Compound  Symmetry  System  Method  Computed smallest direct gap [eV]
BiNO4  Aem2  sheet, 1 layer  HISS+SOC  4.556